Formula & Symmetry & Functional & Result \\
\hline
FeC2O4·2H2O & C2/c & r²SCAN+U+rVV10 & elastic constant (C11) 21.6 GPa; elastic constant (C12) 11.6 GPa; elastic constant (C13) 16.9 GPa; elastic constant (C22) 167 GPa; elastic constant (C23) 36.0 GPa; elastic constant (C33) 111 GPa \\
SrLa4Zn5 & P4/mmm & r2SCAN & elastic constant (C11) 68.0 GPa; elastic constant (C12) 33.6 GPa; elastic constant (C13) 30.9 GPa; elastic constant (C33) 69.4 GPa; elastic constant (C44) 31.2 GPa; elastic constant (C66) 34.9 GPa \\
Ba9Nb2O(CN2)N8 & P-1 & r2SCAN & elastic constant (C11) 91.3 GPa; elastic constant (C12) 39.8 GPa; elastic constant (C13) 48.7 GPa; elastic constant (C22) 89.0 GPa; elastic constant (C23) 37.6 GPa; elastic constant (C33) 116 GPa \\
MgZr$_3$Ru$_2$ & P4/mmm, #123 & r2SCAN & elastic constant (C11) 263 GPa; elastic constant (C12) 78.4 GPa; elastic constant (C13) 86.7 GPa; elastic constant (C33) 143 GPa; elastic constant (C44) 65.0 GPa; elastic constant (C66) 65.0 GPa \\
C$_{10}$H$_8$Cl$_3$N$_3$OS & P$\bar{1}$, #2 & r²SCAN+rVV10 & elastic constant (C44) 6.5 GPa; elastic constant (C55) 12.6 GPa; elastic constant (C66) 7.6 GPa; elastic constant (C14) -2.5 GPa; elastic constant (C15) 3.2 GPa; elastic constant (C16) -5.6 GPa \\
HS$_2$IO$_8$ & P2$_1$/c, #14 & r²SCAN+rVV10 & elastic constant (C44) 9.2 GPa; elastic constant (C55) 9.5 GPa; elastic constant (C66) 17.6 GPa; elastic constant (C15) -6.1 GPa; elastic constant (C25) 1.0 GPa; elastic constant (C35) 2.8 GPa \\
Ca2Pt2GaSn3 & Cm & r2SCAN & elastic constant (C46) 1.3 GPa \\
MgFe2NbO6 & P1 & r²SCAN+U & elastic constant (C45) -1.5 GPa; elastic constant (C46) 3.8 GPa; elastic constant (C56) -8.6 GPa \\
Ti$_6$MnRu$_5$ & Immm, #71 & r2SCAN & elastic constant (C44) 88.1 GPa; elastic constant (C55) 164 GPa; elastic constant (C66) 87.5 GPa \\
BaAl$_4$Te$_7$ & Pc, #7 & r²SCAN+rVV10 & elastic constant (C44) 6.6 GPa; elastic constant (C55) 16.2 GPa; elastic constant (C66) 13.0 GPa; elastic constant (C15) 0.2 GPa; elastic constant (C25) 0.6 GPa; elastic constant (C35) 0.2 GPa \\
Rb$_2$Mg$_2$S$_3$ & C2/m, #12 & r²SCAN+rVV10 & elastic constant (C11) 67.6 GPa; elastic constant (C12) 14.6 GPa; elastic constant (C13) 14.0 GPa; elastic constant (C22) 59.7 GPa; elastic constant (C23) 22.7 GPa; elastic constant (C33) 53.8 GPa \\
Ni$_4$P$_3$S$_5$ & R3, #146 & r2SCAN & elastic constant (C11) 197 GPa; elastic constant (C12) 65.9 GPa; elastic constant (C13) 62.9 GPa; elastic constant (C33) 191 GPa; elastic constant (C44) 71.8 GPa; elastic constant (C14) -0.2 GPa \\
NaFe(SeO4)2 & C2/m & r²SCAN+U & elastic constant (C44) 33.8 GPa; elastic constant (C55) 21.5 GPa; elastic constant (C66) 35.1 GPa; elastic constant (C15) -13.7 GPa; elastic constant (C25) -7.7 GPa; elastic constant (C35) -4.8 GPa \\
SrSeO4 & P21/c & r2SCAN & elastic constant (C11) 126 GPa; elastic constant (C12) 30.7 GPa; elastic constant (C13) 33.9 GPa; elastic constant (C22) 118 GPa; elastic constant (C23) 37.2 GPa; elastic constant (C33) 107 GPa \\
Na$_3$B$_3$O$_4$(OH)$_4$ & Cc, #9 & r2SCAN & elastic constant (C11) 97.7 GPa; elastic constant (C12) 35.1 GPa; elastic constant (C13) 30.0 GPa; elastic constant (C22) 94.1 GPa; elastic constant (C23) 42.1 GPa; elastic constant (C33) 51.5 GPa \\
YBiRu$_2$O$_7$ & Imma, #74 & r2SCAN & elastic constant (C11) 295 GPa; elastic constant (C12) 130 GPa; elastic constant (C13) 138 GPa; elastic constant (C22) 312 GPa; elastic constant (C23) 121 GPa; elastic constant (C33) 307 GPa \\
C$_2$S$_2$Cl$_4$ & P2$_1$/c, #14 & r²SCAN+rVV10 & elastic constant (C11) 21.5 GPa; elastic constant (C12) 9.3 GPa; elastic constant (C13) 11.2 GPa; elastic constant (C22) 17.9 GPa; elastic constant (C23) 6.4 GPa; elastic constant (C33) 15.5 GPa \\
lead tetrafluoride & I4/mmm, #139 & r²SCAN+rVV10 & elastic constant (C11) 265 GPa; elastic constant (C12) -4.3 GPa; elastic constant (C13) 4.1 GPa; elastic constant (C33) 44.6 GPa; elastic constant (C44) 14.7 GPa; elastic constant (C66) 7.8 GPa \\
Y$_3$Ga$_2$Sn$_2$ & Immm, #71 & r2SCAN & elastic constant (C11) 150 GPa; elastic constant (C12) 50.8 GPa; elastic constant (C13) 37.7 GPa; elastic constant (C22) 109 GPa; elastic constant (C23) 32.4 GPa; elastic constant (C33) 163 GPa \\
ScZr2Fe & Immm & r2SCAN & elastic constant (C11) 173 GPa; elastic constant (C12) 47.4 GPa; elastic constant (C13) 60.7 GPa; elastic constant (C22) 162 GPa; elastic constant (C23) 50.8 GPa; elastic constant (C33) 156 GPa \\
Bi$_6$Ti$_3$MoO$_{18}$ & P1, #1 & r2SCAN & elastic constant (C45) 0.6 GPa; elastic constant (C46) 1.3 GPa; elastic constant (C56) 4.4 GPa \\
CoNiSi$_4$ & P4/mmm, #123 & r2SCAN & elastic constant (C11) 326 GPa; elastic constant (C12) 87.0 GPa; elastic constant (C13) 152 GPa; elastic constant (C33) 263 GPa; elastic constant (C44) 119 GPa; elastic constant (C66) 55.9 GPa \\
CuSn2As3 & Cc & r²SCAN+rVV10 & elastic constant (C44) 27.9 GPa; elastic constant (C55) 28.6 GPa; elastic constant (C66) 35.8 GPa; elastic constant (C15) 10.3 GPa; elastic constant (C25) -10.2 GPa; elastic constant (C35) -0.4 GPa \\
Ni$_2$Al$_5$ & C2/c, #15 & r2SCAN & elastic constant (C46) 14.4 GPa \\